First-principles data

Formula, System, Theory, Hf–Br distance [angstrom], Hf–N distance [angstrom], Br–Hf–N interatomic angle [deg]
gaseous HfBr(NMe2), name: bromo(dimethylamido)hafnium, ωB97X-D3(BJ), 2.482, 1.987, 136